DFT results

compound  space group  case  theory  remark  S at carrier concentration 1e+18 cm⁻³ and T = 600 K [μV K⁻¹]  S at carrier concentration 1e+19 cm⁻³ and T = 600 K [μV K⁻¹]  S at carrier concentration 1e+20 cm⁻³ and T = 600 K [μV K⁻¹]  S at carrier concentration 1e+21 cm⁻³ and T = 600 K [μV K⁻¹]
Rb2KInF6  P21/c  holes  r²SCAN+SOC  The holes are so heavy that they may hop rather than move in bands, which the calculation assumes  873  674  476  277
Dy3InC  Pm-3m  holes  r²SCAN+SOC  The undoped crystal's own electrons and holes change the coefficient by 10 μV/K or more up to 10²⁰ per cm³ at 300 K, up to 10²⁰ at 600 K and up to 10²¹ at 900 K, and the second set's often at heavier doping and lower temperature too. Those values, of which some even have their sign reversed, hang on the overlap, and on giving electrons and holes the same relaxation time. r2SCAN can close a real gap. In the DFT code and without spin-orbit coupling, HSE06 gives these bands no gap  -33  -30  1  96
Al₇BN₈  Cm  electrons  HSE06+SOC  -  -493  -298  -127  -49
CaMgSn  Pnma  holes  HSE06+SOC  -  -41  -34  39  45